We ran DD-PBE0 on HSE06 geometries on titanium-site aluminum (Al$_{Ti}$) in tetragonal SrTiO$_3$ (charge 0, spin 1/2, about C1 symmetry, nucleus: Sr with 12 O at 2.65 to 2.86 Å, 2.79 Å from the atom with the most spin, mean of 2 alike) (remark: this charge is never the stable one; some of the distortion may be the host's own) and found that its ⁸⁷Sr quadrupolar coupling constant C$_Q$ is 7.63 MHz and its atomic spin population (Voronoi partitioning) is -0.002 electrons.